Computed values

Task: estimate the DFT (PBEsol) result for Sc3SiTe2 [C2/m] (remark: doubtful: it relaxed to a cell whose proportions differ from the given one's by over 8%).
Answer: V/N 22.9 Å^3/atom

Task: estimate the DFT (PBEsol) result for GaPOS3 [P1] (-1.2% uniaxial strain along [001]).
Answer: V/N 20.4 Å^3/atom